Q: What does DFT (PBEsol) give for BaPbZn2Sb2F2 [P21/m] (2 + 2 superlattice)?
A: The E_f is -1.30 eV atom⁻¹.

Task: estimate the vdW-DF2 result for Zr8Co2IrPt [P422, #89] (1 + 1 superlattice) (remark: doubtful: it includes the strain energy of another functional's geometry).
Answer: E_f -0.45 eV atom⁻¹

Task: estimate the r2SCAN meta-GGA result for W2Co5Ir5 [Pmma, #51] (2 + 2 superlattice) (remark: doubtful: it includes the strain energy of another functional's geometry).
Answer: E_f 0.00 eV atom⁻¹

Task: estimate the SevenNet-0 (machine-learned potential) result for Mo4Ir2PtAg [Pmm2].
Answer: E_f -0.17 eV atom⁻¹